{"formula": "D019 Fe₃Ga", "case": "under biaxial strain of +1.6% in the (101̄0) plane", "xc": "DFT-r2SCAN", "lowest optical phonon at the zone centre (negative if imaginary) [cm⁻¹]": 62.29}
{"formula": "scheelite-type ScVO₄", "case": "under biaxial strain of +0.75% in the (001) plane", "xc": "DFT-r2SCAN", "lowest optical phonon at the zone centre (negative if imaginary) [cm⁻¹]": 186.1, "mean electronic relative permittivity": 5.532, "long-wavelength refractive index (mean over directions)": 2.352, "birefringence (extraordinary less ordinary index)": -0.163}